Simulation summary

Task: estimate the HSE06 result for Te on C's site in B4C [Cm] (on the 2a site with 6 B neighbours at a mean 1.74 Å) (remark: a further charge may be stable).
Answer: maximum stable charge state, q_max 2 e and minimum stable charge state -2 e

Q: What does optB88-vdW//rev-vdW-DF2 give for the reaction Zr(cyclo[C(CH2)CHCHCHCH])(MeCp)* → Zr(MeCp)* + cyclo[C(CH2)CHCHCHCH]* on Al-terminated D023-ZrAl3(110) (remark: the same calculation in rev-vdW-DF2 missed its lab check; only an estimate, as no saddle converged)?
A: The energy barrier for the surface reaction from the adsorbed initial state is 0.71 eV.

Q: What does rev-vdW-DF2 with HSE06 band edges give for Li on Mo's site in 2H-MoSe2 [P63/mmc] (with the pure elements as reservoirs) (remark: not checked against measurements)?
A: The formation energy with the Fermi level at midgap is 3.22 eV and the q minimizing the formation energy E_f(q) at E_F = E_g/2 above the VBM is -1 e.

Task: estimate the rev-vdW-DF2//r²SCAN+rVV10 result for the etch step (*N)Si(OH)3 + H2O(g) + H2O(g) → *NH + H2O(g) + Si(OH)4(g) (H2O breaking the last Si-N back bond, with a second H2O as the proton's relay; once the site has reacted with 2 H2O) on Si3N4 (amorphous, surface NH2: 4.3 nm⁻², surface NH: 4.3 nm⁻²) (initial coordination shell of the reacting Si: 3 O at 1.63, 1.64 and 1.64 Å plus 1 N at 1.71 Å, scissile bond 1.71 Å, supercell area 1.16 nm²) (remark: not checked against measurements; one patch of a glass that a learned potential made; one site of one small amorphous model; the surface is metastable, as it has a lower form).
Answer: total adsorption energy of the two co-adsorbed reactants (negative for exothermic adsorption) -1.17 eV